Ba<sub>3</sub>P<sub>2</sub>Se<sub>8</sub> [P-3m1, trigonal]
functional: r2SCAN+rVV10
remark: has imaginary modes; without LO-TO splitting
top optical phonon: 475 cm⁻¹

YAuO<sub>3</sub> [P2<sub>1</sub>/m, monoclinic]
functional: r2SCAN meta-GGA
rms displacement at 298 K (Y, a): 0.066 Å
rms displacement at 298 K (Y, b): 0.061 Å
rms displacement at 298 K (Y, c): 0.074 Å
rms displacement at 298 K (Au, a): 0.070 Å
rms displacement at 298 K (Au, b): 0.057 Å
rms displacement at 298 K (Au, c): 0.061 Å

Al<sub>3</sub>AsSe<sub>3</sub> [Cm, monoclinic]
functional: r2SCAN and r2SCAN+rVV10
remark: signs depend on the cell's orientation
Pockels coefficient (r13): -0.56 pm/V
Pockels coefficient (r21): 0.30 pm/V
Pockels coefficient (r62): 0.22 pm/V
Pockels coefficient (r33): -0.20 pm/V

ZnInGaO4 [R3m]
functional: r2SCAN meta-GGA
static permittivity: 11